Simulation summary

According to r2SCAN's bands with HSE06's correction to the gap (with spin-orbit coupling), HgNO2 (P21/c) (temperature: 300, doping: 20) has a calculated bandgap including spin-orbit coupling (negative if the bands overlap) of 3.19 eV.
At the r2SCAN's bands with HSE06's correction to the gap (with spin-orbit coupling) level, Ag2Se3Sn (Cc) (temperature: 300, doping: 19) shows a calculated bandgap including spin-orbit coupling (negative if the bands overlap) of 1.19 eV.